S at the (11-23)[1-100] symmetric tilt grain boundary in hcp Ru, substituting for Ru, 3.63 solute atoms per nm²; r2SCAN (remark: the solute changed the boundary's structure); min. S-Ru interatomic distance, d_min 2.22 Å; Bader charge on the sulfur solute -0.57 e; solute-induced expansion normal to the boundary (relative to the clean boundary) -0.14 Å